Task: estimate the PET-MAD-S 1.6+D3(BJ) (machine-learned potential) result for In$_4$TeSe$_2$S in P3m1.
Answer: lowest q = 0 optical phonon frequency ν$_{opt}$ (minus sign if imaginary) 19.42 cm-1